Calculated properties

α-cristobalite SiO2 [P41212], neutral H interstitial, 24-atom cell / PBE0@PBE / computed max. energy gap near E_F 5.941 eV / computed energy of the lowest unoccupied state relative to the highest occupied state 5.941 eV / net spin magnetisation per cell 1 μ_B / maximum spin magnetic moment on a single atom 0.263 μ_B; vs lab value: undoped SiO2 (amorphous, fused silica): band gap = 8.7 eV
TaNbP₂ (0 1 0) [Imm2, No. 44], t_film = 5.0 Å / PBEsol / mean nearest-neighbour (NN) spacing 2.439 angstrom / extent of the slab's atomic coordinates along the surface normal 3.351 angstrom / closest atom–atom distance 2.369 angstrom
InGaAl₂Sb₄ [Cm, No. 8] / PET-MAD-S 1.6 (machine-learned potential) / elastic-constant Debye temperature T_D 242.1 K
α-magnesium bismuthide (112̄0) [P3̄m1, No. 164], t_film = 7.1 Å / PBE / surface energy σ 0.46 J/m²
K2ReICl5 [I4mm] / r2SCAN / maximum spin magnetic moment on a single atom 2.506 μ_B
TiMnIr2Br12 [C2] / rev-vdW-DF2 (remark: doubtful) / m_e* 2.68 m0
W₂Se₃S [Cm, No. 8], freestanding sheet, 1 monolayer / optB86b-vdW (remark: doubtful) / E_vac − E_CBM 3.87 eV
fcc copper / PBEsol / unit-cell parameter a 3.572 angstrom / density 9.261 g/cc / mean nearest-neighbour (NN) spacing 2.526 angstrom / mean nearest-neighbour (NN) distance of copper for a coordination number of 12 2.526 angstrom; vs lab value: a = 3.615 Å (ccp), density = 8960 kg/m³ (at STP)